compound; system; theory; remark; result
Si-N bond scission by aqueous HF in SiF₃-N(SiH₃)₂ (a model cluster for Si3N4); 2 extra explicit H2O, [etchant] = 1 M, associative pathway; LC-ωPBE-D3(BJ)/SMD//B3LYP-D4; "this method missed its lab check; the change with temperature is unreliable; ωB97M-V's Si-N barriers are far below those from measured etch rates"; log10 of the Eyring rate per bond in s⁻¹ (80 °C, 1 mol/L of etchant) 6.2
clean GaP(110) surface; "etch step (*P)2(*PCl)GaCl → the surface without it + GaCl(g) (GaCl leaving; once the site has reacted with 1 Cl2), surface unit cell of 1.25 nm²"; RPBE//r2SCAN+rVV10; "not checked against measurements; it's only for a move to another site; the saddle may be that of another motion"; "activation barrier 2.54 eV; reverse barrier (from the adsorbed products) 1.28 eV; overall barrier (largest rise from any state to a later one, desorption included) 2.54 eV"